Computed values

* ScInN2 [P4/mmm]: GGA-PBEsol energy of formation -0.91 eV per atom